Simulation summary

At the ωB97M-V/SMD//B3LYP-D4 level, the second transition state in the aqueous cleavage of the Si-Sb bond of Si(OH)3-SbH2 (a cluster model of antimony-doped silicon) by water (3 further explicit waters, in pure water, associative path; at this point: Si-Sb breaks and H transfer) shows a Si-Sb Wiberg bond order (bond to the leaving group) of 0.30, an intrinsic atomic orbital charge on the central Si of 1.83 e and an intrinsic atomic orbital charge on the leaving Sb of -0.44 e.